We ran DD-PBE0 on HSE06 geometries on Al replacing Si next to C replacing Si (AlSi–CSi) in β-silicon nitride (charge 0, spin 1/2, about C1 symmetry, nucleus: N with 3 Si at 1.74 to 1.75 Å, 2.82 Å from the atom with the most spin) and found that its isotropic ¹⁴N hyperfine coupling a is 5.00 MHz, its axial ¹⁴N hyperfine coupling b (A∥ = a + 2b) is 3.04 MHz, its quadrupole coupling eQVzz/h of ¹⁴N is -2.02 MHz and its net spin on the atom (in its Voronoi cell) is 0.051 electrons.